r2SCAN+rVV10 gives CsAg5Te3 (P42/mnm) a ρ_calc of 7.21 g/cm3, a ΔE vs. competing phases of -4 meV atom⁻¹ and a cohesive energy per atom of 3.03 eV per atom.

r2SCAN+rVV10 gives Rb2CoO3 (C2/m) a ρ_calc of 4.05 g/cm3 and a cohesive energy per atom of 4.02 eV per atom.

r2SCAN+U predicts that Na2CoTiO4 (P2/c) has a ρ_calc of 4.23 g/cm3 and a ΔE vs. competing phases of -10 meV atom⁻¹.

r2SCAN gives Ca2Pt2Bi (C2/c) a ρ_calc of 9.74 g/cm3, a ΔE vs. competing phases of 58 meV atom⁻¹, a cohesive energy per atom of 4.49 eV per atom and an electronic DOS g(EF) of 0.40 per eV per atom.

r2SCAN gives EuNi2Pt3 (P6/mmm) a ρ_calc of 14.17 g/cm3, a ΔE vs. competing phases of 19 meV atom⁻¹, a cohesive energy per atom of 5.32 eV per atom and an electronic DOS g(EF) of 1.35 per eV per atom.

r2SCAN gives BiNiReO6 (P21) a ρ_calc of 6.88 g/cm3, a ΔE vs. competing phases of 53 meV atom⁻¹ and a cohesive energy per atom of 4.99 eV per atom.

r2SCAN gives LuBeSn (P63/mmc) a ρ_calc of 8.44 g/cm3, a ΔE vs. competing phases of 88 meV atom⁻¹, a cohesive energy per atom of 4.20 eV per atom and an electronic DOS g(EF) of 0.37 per eV per atom.

r2SCAN+rVV10 gives Cs3SbS2F4 (P1) a ρ_calc of 4.14 g/cm3 and a ΔE vs. competing phases of 56 meV atom⁻¹.

PBE gives ErIr2Si2 (P4/nmm) a ρ_calc of 12.12 g/cm3, a ΔE vs. competing phases of 24 meV atom⁻¹ and an electronic DOS g(EF) of 0.46 per eV per atom.

PBE+U gives Co2O3 (C2/m) a ρ_calc of 5.76 g/cm3 and an electronic DOS g(EF) of 0.40 per eV per atom. In the lab, Co2O3 (hexagonal) shows a density of 5.18 g/cm³.

r2SCAN+D4 gives CuBr (P63/mmc) a ρ_calc of 5.52 g/cm3 and a ΔE vs. competing phases of 92 meV atom⁻¹. Measurements on CuBr (γ, F-43m) find a density of 5.137 g/cm³ (289 K, pycnometry).

r2SCAN gives Cr5BS8 (F-43m) a ρ_calc of 3.75 g/cm3, a ΔE vs. competing phases of 141 meV atom⁻¹ and a cohesive energy per atom of 4.21 eV per atom.

PBE gives KNaFe2O4 (Pc) a ρ_calc of 3.17 g/cm3 and a cohesive energy per atom of 4.54 eV per atom.

r2SCAN+rVV10 predicts that BaCuVSe4 (I-4) has a ρ_calc of 5.40 g/cm3 and a cohesive energy per atom of 4.32 eV per atom.

PBE predicts that Ti3Pt4 (R-3) has a ρ_calc of 13.71 g/cm3, a ΔE vs. competing phases of 56 meV atom⁻¹, a cohesive energy per atom of 6.31 eV per atom and an electronic DOS g(EF) of 0.82 per eV per atom.

r2SCAN+rVV10 gives Ti2O3F2 (Pbam) a ρ_calc of 3.72 g/cm3, a ΔE vs. competing phases of 69 meV atom⁻¹ and a cohesive energy per atom of 6.31 eV per atom.

r2SCAN predicts that Mn3RhPt4 (I4/mmm) has a ρ_calc of 14.87 g/cm3, a ΔE vs. competing phases of 22 meV atom⁻¹, a cohesive energy per atom of 5.32 eV per atom and an electronic DOS g(EF) of 0.52 per eV per atom.

r2SCAN predicts that HfO2 (C2/m) has a ρ_calc of 6.75 g/cm3, a ΔE vs. competing phases of 178 meV atom⁻¹ and a cohesive energy per atom of 7.64 eV per atom. When HfO2 (monoclinic, P21/c) is measured, the cohesive energy is 7.81 eV per atom (atomization enthalpy at 298 K, thermochemical cycle). When HfO2 (tetragonal, P42/nmc) is measured, the density is 10.01 g/cm³ (high-temperature phase).

r2SCAN+rVV10 gives ordered Cs3PoBr0.5Cl0.5 (P4mm) a ρ_calc of 4.31 g/cm3 and a cohesive energy per atom of 2.76 eV per atom.

r2SCAN gives AlPaO4 (I41/amd) a ρ_calc of 6.95 g/cm3, a ΔE vs. competing phases of 17 meV atom⁻¹ and a cohesive energy per atom of 7.16 eV per atom.

r2SCAN+rVV10 gives LiTl3Br6 (Fm-3m) a ρ_calc of 6.00 g/cm3, a ΔE vs. competing phases of 44 meV atom⁻¹ and a cohesive energy per atom of 2.68 eV per atom.

PBEsol gives NiFe2Se3 (Pmmn) a ρ_calc of 6.26 g/cm3 and an electronic DOS g(EF) of 0.75 per eV per atom.

r2SCAN+rVV10 gives Rb3Mo2Cl9 (P63/mmc) a ρ_calc of 3.44 g/cm3, a ΔE vs. competing phases of -54 meV atom⁻¹ and a cohesive energy per atom of 3.67 eV per atom.

r2SCAN+D4 gives C3H2N2Cl12 (P1) a ρ_calc of 1.95 g/cm3.